Computed values

| Formula | Symmetry | System | Method | Remark | γ_surf [J/m^2] |
|---|---|---|---|---|---|
| CsN2O6 | C2/c, #15 | (20-1) face | DFT (r2SCAN) | - | 0.1 |
| ZnCd4Te5 | I-4, #82 | (211) face | DFT (r2SCAN) | - | 0.4 |
| NiAs-type TiAs | P63/mmc, #194 | (10-10) face | r2SCAN+rVV10 | - | 1.5 |
| α-MoMnO4 | - | (110) face | DFT (r2SCAN) | - | 0.3 |
| Ni6HfGe4 | P-6m2, #187 | (21-31) face, spin polarisation off | DFT (r2SCAN) | - | 1.7 |
| Ga9Ag2Ca3 | Pmmn, #59 | (010) face | DFT (r2SCAN) | - | 0.9 |
| Y11Ir4Tl9 | Cmmm | (130) surface | DFT (r2SCAN) | - | 1.1 |
| KCuIn2Se4 | Cmcm | (001) surface | r2SCAN+rVV10 | perhaps lowered by a distortion | 0.5 |